Calculated properties

CuGeO3 (space group P21/c) by r2SCAN+U -> calculated density 5.98 g/cc, energy above the convex hull of competing phases 61 meV/atom; vs measured: CuGeO3 (Pmma): density 5.1 g/cm³ (300 K)
tetragonal AgGe4Te5 (space group I4/mmm) by DFT-r2SCAN -> calculated density 6.62 g/cc, energy above the convex hull of competing phases 66 meV/atom, atomisation energy per atom 2.98 eV/atom, density of states at the Fermi level 0.32 per eV per atom
triclinic RuMo2Se4 (space group P-1) by r2SCAN+rVV10 -> calculated density 6.81 g/cc, energy above the convex hull of competing phases -14 meV/atom, atomisation energy per atom 4.87 eV/atom
monoclinic Ba2CuTeO6 (space group C2/m) by r2SCAN+U -> calculated density 6.56 g/cc, energy above the convex hull of competing phases -20 meV/atom
ZnSiAsP (space group Cc) by r2SCAN+rVV10 -> calculated density 4.15 g/cc, energy above the convex hull of competing phases 3 meV/atom, atomisation energy per atom 3.60 eV/atom
monoclinic Zr4C2O (space group C2/m) by DFT-r2SCAN -> calculated density 6.61 g/cc, energy above the convex hull of competing phases 55 meV/atom, density of states at the Fermi level 0.35 per eV per atom
orthorhombic YMn2PN (space group Cmcm) by DFT-r2SCAN -> calculated density 5.81 g/cc, energy above the convex hull of competing phases -5 meV/atom, atomisation energy per atom 4.87 eV/atom, density of states at the Fermi level 0.42 per eV per atom
rhombohedral PbSb2Te4 (space group R-3m) by vdW-DF-cx -> calculated density 7.04 g/cc, energy above the convex hull of competing phases 6 meV/atom
rhombohedral Ni8AlSi2 (space group R-3c) by DFT-r2SCAN -> calculated density 7.73 g/cc, energy above the convex hull of competing phases 51 meV/atom, atomisation energy per atom 4.97 eV/atom, density of states at the Fermi level 0.64 per eV per atom
cubic Zr4Re2N (space group Fd-3m) by DFT-r2SCAN -> calculated density 10.42 g/cc, energy above the convex hull of competing phases 68 meV/atom, atomisation energy per atom 6.82 eV/atom, density of states at the Fermi level 0.62 per eV per atom
rhombohedral ZnAl10O16 (space group R3m) by DFT-r2SCAN -> calculated density 3.92 g/cc, energy above the convex hull of competing phases 29 meV/atom, atomisation energy per atom 6.24 eV/atom
Fe2Rh5Ge (space group P4/mmm) by DFT-r2SCAN -> calculated density 10.76 g/cc, energy above the convex hull of competing phases 84 meV/atom, atomisation energy per atom 5.26 eV/atom, density of states at the Fermi level 0.72 per eV per atom